Formula; Symmetry; Theory; Theoretical minimum direct band gap [eV]
Cs2SeS; Imm2; HSE; 2.73